Q: What does PBEsol+D3(BJ) give for the (11-20) surface of Ba2CdZnO2S2 (P3m1) (8.2 Å film)?
A: The E_vac − E_VBM is 4.06 eV.

Task: estimate the HISS result for the (010) surface of CdSnZnO3 (P21/m) (8.8 Å film).
Answer: E_vac − E_VBM 5.95 eV

Task: estimate the rVV10 result for a sheet of Sn2ZrS6 (P-31m, no. 162) (2-layer slab) (remark: doubtful: the cells may differ in a second way, such as a distortion that only some of them made, so their differences needn't come from the stated change).
Answer: E_vac − E_VBM 6.74 eV

Q: What does MS-B86bl give for a (110)-oriented surface of AgScBaS2Se (Cmcm, no. 63) (3.8 Å thick layer)?
A: The E_vac − E_VBM is 4.29 eV.

Task: estimate the BLYP result for a (11-20)-oriented surface of AlCoLa2O6 (R-3, no. 148) (10.7 Å thick layer).
Answer: E_vac − E_VBM 4.64 eV

Task: estimate the HSE12s result for a sheet of ZrSn2S2Se4 (Cm) (1 layer) (remark: doubtful).
Answer: E_vac − E_VBM 6.66 eV

Q: What does HSE12s+SOC give for a (001)-oriented surface of RbSbO2 (C2/c, no. 15) (7.0 Å thick layer)?
A: The E_vac − E_VBM is 5.01 eV.

Task: estimate the WC result for a (11-20)-oriented surface of Nb2Na2Se3S (P3m1, no. 156) (8.7 Å thick layer).
Answer: E_vac − E_VBM 4.46 eV

Task: estimate the PBEsol+D3(BJ) result for a (100)-oriented surface of KHSe3 (P-1, no. 2) (18.9 Å thick layer).
Answer: E_vac − E_VBM 4.70 eV

Q: What does DFT-LDA give for a (11-20)-oriented surface of SrNa2O2 (P-3m1, no. 164) (9.4 Å thick layer)?
A: The E_vac − E_VBM is 3.48 eV.

Q: What does DFT-LDA give for a (100)-oriented surface of ZnHgCdS3 (P21, no. 4) (12.0 Å thick layer)?
A: The E_vac − E_VBM is 5.92 eV.

Task: estimate the BLYP result for the (001) surface of Ca3TaN3 (Cmcm) (10.2 Å film).
Answer: E_vac − E_VBM 2.15 eV

Q: What does r2SCAN meta-GGA give for the (100) surface of CsSrCl3 (P4/mbm) (11.6 Å film)?
A: The E_vac − E_VBM is 7.08 eV.

Q: What does HSE12+SOC give for a (10-10)-oriented surface of MgBa2F6 (P-3m1, no. 164) (5.0 Å thick layer)?
A: The E_vac − E_VBM is 7.28 eV.

Q: What does TASK give for a sheet of SnS2 (R-3m, no. 166) (2-layer slab)?
A: The E_vac − E_VBM is 7.27 eV.
Experimentally, SnS2 (P-3m1) has an ionisation energy of 6.44 eV (single crystal, 300 K, slight surface contamination, possible band bending, XPS).

Task: estimate the HSEsol result for a (010)-oriented surface of monoclinic wolframite-type WCuO4 (P2/c, no. 13) (16.6 Å thick layer) (remark: not the ground state).
Answer: E_vac − E_VBM 9.20 eV

Task: estimate the optB88-vdW result for the (100) surface of Hg3Zn2Te5 (C2) (15.0 Å film).
Answer: E_vac − E_VBM 5.33 eV

Task: estimate the DFT-LDA result for the (110) surface of Pb3SnSe4 (P4/mmm) (9.1 Å film).
Answer: E_vac − E_VBM 4.41 eV

Q: What does r2SCAN+D3(BJ)-ATM+SOC give for a (110)-oriented surface of AlGa2N3 (C2221, no. 20) (12.7 Å thick layer)?
A: The E_vac − E_VBM is 5.90 eV.

Task: estimate the HSE06 hybrid DFT result for the neutral S vacancy (V_{S}) (site 2 of 3) in a sheet of PtHf2S3Se3 (27 atoms per supercell).
Answer: E_vac − E_VBM 6.18 eV

Q: What does r2SCAN meta-GGA give for the (001) surface of LiUN2 (I41/amd) (16.5 Å film)?
A: The E_vac − E_VBM is 2.05 eV.

Q: What does r2SCAN meta-GGA give for a (100)-oriented surface of IrCs2ClBr5 (I4mm, no. 107) (3.7 Å thick layer)?
A: The E_vac − E_VBM is 5.95 eV.

Q: What does HSE12s give for a sheet of AlGaSe3?
A: The E_vac − E_VBM is 6.92 eV.

Task: estimate the HSE06 hybrid DFT result for a (100)-oriented surface of GaIn4NAs4 (I-4, no. 82) (4.5 Å thick layer).
Answer: E_vac − E_VBM 5.03 eV